Task: estimate the RPBE ΔSCF on r2SCAN+rVV10 geometries result for a surface Ti atom (bonded to 7 Si, and to N and Ti of the adsorbate; 0.2 Å above the adsorbate-free surface's top heavy atom) beside reacted Ti(NEtMe)4 (split into C9H24N3Ti (on Si and Ti) and C3H8N (on Ti)) on bare C54-phase TiSi2(001) (surface concentration Γ = 0.64 nm⁻²) (remark: its lab check passed, but had no case like this; the thin slab distorts; the surface is metastable, as it has a lower form; its calibration, in a metal, may not carry over; other products may be lower).
Answer: Ti 2p3/2 core-level binding energy (CLBE, Fermi-level reference, aligned to one measured peak) 454.18 eV